Crystal & Space group & Functional & Result \\
\hline
Ag6BrF7 & R3 & r2SCAN shifted to the HSE06 gap & ordinary refractive index at 589 nm 0.80; RI at 589 nm (along c) 1.50 \\
triclinic BiMgO(AsO₄) & P1̄, #2 & r2SCAN shifted to the HSE06 gap + SOC & index of refraction at 54° to the b-axis for a wavelength of 589 nm 1.92; n (λ = 589 nm, E at 54° to a) 1.94; n (λ = 589 nm, E at 42° to a) 2.02 \\